Calculated properties

Formula & Symmetry & Case & Theory & Remark & Result \\
\hline
Ru(hfac)(CO)2 adsorbed on Ru(0001) & - & hfac: hexafluoroacetylacetonate & rev-vdW-DF2 & - & adsorbate net charge from Bader charge analysis -1.42 e; adsorption-induced work function change at a coverage of one adsorbate per 1.59 nm² 0.37 eV; ω_max of the adsorbate (harmonic) 3050 1/cm \\
gaseous FeOBr2 & - & name: dibromooxoiron & ωB97M-V//ωB97X-D3(BJ) & not checked against measurements & adiabatic ionisation energy to the rearranged cation 9.37 eV; vertical first electron affinity 3.80 eV; adiabatic electron affinity (EA_a) 4.34 eV \\
reaction Rh(chd)* + O* → Rh* + cyclo[CH(O)CHCH2CH2CHCH]* on Rh(211) & - & chd: 1,3-cyclohexadiene & harmonic transition-state theory on r²SCAN+rVV10//rev-vdW-DF2 & the same calculation in rev-vdW-DF2 missed its lab check on barriers; the barrier may be too low, as DFT didn't follow the whole path; the slab's lower magnetic state isn't used & lg(kf/s⁻¹) at 200 °C, site-normalised, unit coverages -16.3; lg(kf/s⁻¹) at 300 °C, site-normalised, unit coverages -11.2; lg(kf/s⁻¹) at 400 °C, site-normalised, unit coverages -7.6; log10(k_rev/s⁻¹) at 300 °C, per site at unit coverages 1.8 \\
Mn at the coincidence interface of Mo(110) with Al-terminated α-Al2O3(0001) & - & one solute atom per 0.77 nm², matched at 11:4 surface cells, rotated by 7.1°, Al2O3 strained by 2.4% and -3.9% & r2SCAN meta-GGA & not checked against measurements; an idealized interface, with no sites tried inside the Al2O3; the cell's two interfaces act on each other across the thin layer & segregation energy at the most stable site, relative to a substitutional site in bulk Mo (negative = favorable segregation) -0.89 eV \\
gas-phase reaction SnH3(NHMe) → SnH2 + MeNH2 & - & - & PBE0-D3(BJ) & not checked against measurements & reaction enthalpy ΔHr at T = 298 K 67.9 kJ/mol; reaction entropy at 298 K and 1 bar 141 J/(mol K) \\
an antiparallel bilayer of CdI2-type ZnCl2 on H-MoTe2 in AbA AcB stacking & - & sites lettered from the bottom, anions in capitals, strained to a common lattice & HSE06-D3(BJ) on r²SCAN+rVV10 geometries & not checked against measurements & electrostatic potential of the top vacuum region relative to the bottom one 73.4 mV \\
bare TiN(100) slab & - & reaction Mo(PhEt)2 → Mo(PhEt)* + PhEt* (Mo(PhEt)2 = bis(ethylbenzene)molybdenum) at a full inhibitor layer of trimethoxy(propyl)silane (bound by Si(nPr)(OMe)3 → SiC5H13O2* + CH3O*; 1.7 per nm²), supercell area 1.78 nm², p_gas = 10 Pa & transition-state theory on rev-vdW-DF2//r²SCAN+rVV10 & not checked against measurements; from a constrained structure, not a true saddle; with estimated vibrations & lg(k/s⁻¹) for the reaction starting from the adsorbed state, 250 °C -32.6 \\
RhAl & Pm-3m & free-standing 0.58 nm diameter [100] nanowire, 6 atoms per repeat, as Al3Rh3 & r2SCAN meta-GGA & this method missed its lab check on elements' work functions & electron work function 4.01 eV \\
amorphous HfO₂ film surface with an areal OH density of 6.7/nm² & - & reaction [C5H7O2]* + HfCp2Me2 → Me* + [C5H7O2]Hf(C5H5)2Me* (HfCp2Me2 = bis(cyclopentadienyl)dimethylhafnium) at a full inhibitor layer of acetylacetone (enol) (bound by Hacac + OH* → C5H7O2* + H2O; 3.3 per nm²), less one molecule per cell,, supercell area 1.19 nm², p_gas = 10 Pa & transition-state theory on r²SCAN+rVV10 & not checked against measurements; a product has no bond to the surface, and might desorb; an unconfirmed saddle; one patch of a glass that a learned potential made; the product can fall back, so it assumes a further step that takes 1 s; with estimated vibrations & log₁₀ of the net reaction rate per surface site (s⁻¹) at 150 °C, side reactions ignored -17.0; log₁₀ of the net reaction rate per surface site (s⁻¹) at 250 °C, side reactions ignored -16.8; log₁₀ of the net reaction rate per surface site (s⁻¹) at 350 °C, side reactions ignored -16.6 \\
near-interfacial V_O in an amorphous HfO₂/InGa₃Zn₂O₈ bilayer, both layers amorphous & - & d_int = 1.0 Å (in a-HfO₂, from interface #1) & TASK & one site in one model; one charge is only metastable; the same calculation in HSE06 missed its lab check & thermodynamic transition level ε(+1/0) relative to the valence band maximum of amorphous InGa₃Zn₂O₈ 3.48 eV \\
decomposition of surface-bound CoI₂ to surface-bound CoI and iodine adatom on Co(0001) & - & - & r²SCAN+rVV10//rev-vdW-DF2 & the same calculation in rev-vdW-DF2 missed its lab check; no saddle was found on the path & barrier along the proposed path, relative to the adsorbed reactant 0.30 eV \\
non-crystalline InGaZnO₄ formed by cooling at 270 kelvin per picosecond & - & Ga atom (bonded to 5 O; to 4 O without the defect; 3.85 Å from the defect) at an O vacancy holding one H (charge -1; as H on metal; the missing O was bonded to 1 In, 1 Ga and 1 Zn; nearest metals Zn at 1.6 Å, In at 2.0 Å, Ga at 2.5 Å, Zn at 3.1 Å and Zn at 3.5 Å) & HSE06 on r²SCAN geometries & such values missed their lab check; a learned potential made the glass; it may ionize in a larger cell; metals trap two of the electrons, and in HSE06 such forms are almost never as stable as charge +1; includes a lasting rearrangement of the glass; the sign means little, as η is near 1 & gallium-71 quadrupolar coupling C_Q -17.2 MHz \\
Cl–Si(100)(2×1) with one Si–Cl bond per dimer atom & - & surface Si atom (bonded to Cl and 2 Si, and to O of the adsorbate; 1.9 Å below the adsorbate-free surface's top heavy atom) beside reacted SO2 (inserted into a surface Si-Si bond), coverage 0.85 × 10¹⁴ cm⁻² & r²SCAN+rVV10 & other products may be lower & length of the Si–Cl bond 2.04 Å; shortest Si–Si bond length 2.33 Å; longest Si–Si bond length 2.35 Å; Si–O(ads) bond length 1.67 Å \\
the reaction Al(C2H5)3* → Al(C2H5)2* + C2H5* on Al/Ni-terminated NiAl(110) precovered with 6.4 Cl per nm² & - & 0.94 nm² cell & r²SCAN+rVV10//rev-vdW-DF2 & the same calculation in rev-vdW-DF2 missed its lab check on clean surfaces' barriers; the layer rearranges into a higher form than its reference, and a lower one may exist; the search may have missed a lower arrangement of the layer; it binds differently on the clean surface & ETS(covered) − ETS(clean), both relative to the gas phase 0.38 eV \\
Ru(EtCp)2 adsorbed on bare α-Al2O3(0001) & - & coverage 0.73 per nm², intact & RPBE-D3//r²SCAN+rVV10 & not checked against measurements & adsorbate binding energy Eb (more negative = stronger binding) -1.68 eV \\
polar orthorhombic (Pca21) ZrO₂ with In on 6.25% of the cation sites and compensating vacancies on 1.56% of the O sites & - & ε_biax = 0%, (001) film, one Zr₃₀In₂O₆₃ SQS, monodomain, axes: 1 long, 3 along P (P = 0 in fluorite) & r²SCAN+rVV10 & - & frozen-ion piezoelectric constant e33 0.61 C/m²; internal-relaxation part of the piezoelectric stress coefficient e33 -1.97 C/m²; clamped-ion elastic stiffness C33 422 GPa \\